At the r²SCAN+rVV10 level, monoclinic Nb2ReS3Se3 (Cm, #8) shows an atomic volume of 20.1 Å3/atom. According to hybrid DFT (HSE06), cubic Lu4NO3 (Pm-3m, #221) has a bulk modulus of 166 GPa.